Computed values

(102)-oriented stannite SnCdAg2Se4 surface, terminated by SnCdAg2Se4 over SnCdAg2Se4 / r2SCAN+rVV10 / Cd surface-atom displacement along the outward normal, referenced to the slab center: -0.59 Å / Sn surface-atom displacement along the outward normal, referenced to the slab center: -0.78 Å
(001)-oriented B19 PtTi surface, terminated by Ti over Pt / r²SCAN / isotropic part of the surface stress tensor (positive for tension): 1.5 N/m
3C-SiC (space group F-43m), C on Si's site next to interstitial H / HSE / association energy (> 0 is attractive) for Fermi energy at the valence band edge: 1.48 eV / association energy (> 0 is attractive) for Fermi energy at mid-gap: 1.48 eV / association energy (> 0 is attractive) for Fermi energy at the conduction band edge: 1.26 eV / association energy (> 0 is attractive) for neutral defects: 2.23 eV
beta-Ga2O3, complex formed by a substitutional Fe impurity at the Ga site and a substitutional In impurity at the Ga site / r²SCAN / (+/0) CTL above the VBM: 0.59 eV / (0/-) CTL above the VBM: 3.17 eV
VO(PO4) (space group P4/n) / r2SCAN+rVV10 / formation energy relative to the convex hull: 21 meV per atom / E_coh per atom: 5.70 eV atom⁻¹ / crystallographic density D_x: 3.41 g/cc
LaPd4In2 (space group I4/mmm), (110) surface, ending in Pd over 2 In / r²SCAN / electron work function: 4.5 eV
CrIrCl6 (space group C2) / r2SCAN+U+rVV10 / formation energy relative to the convex hull: 5 meV per atom / crystallographic density D_x: 4.30 g/cc / formation enthalpy with spin-orbit coupling: -1.057 eV atom⁻¹
Ti2Rh2SbAs (space group Pm), N on As's site, site 1a at 0.25 0 0.24, in the growth that favours it most / r2SCAN with HSE06 band edges / charge-state -4 formation energy (E_F at the VB maximum): 9.02 eV